First-principles data

At the r2SCAN on HSE06 geometries level, the complex formed by Y incorporated on the Hf sublattice and Nb incorporated on the Hf sublattice (YHf–NbHf) in monoclinic HfO₂ (charge -1, spin 1/2, about C1 symmetry, nucleus: Hf with 7 O at 2.06 to 2.25 Å, 3.44 Å from the atom with the most spin) (remark: hardly checked against measurements for such a metal; the isotropic part lacks core polarization) shows an isotropic ¹⁷⁷Hf hyperfine coupling a of 8.32 MHz and an axial ¹⁷⁷Hf hyperfine coupling b (A∥ = a + 2b) of -0.20 MHz.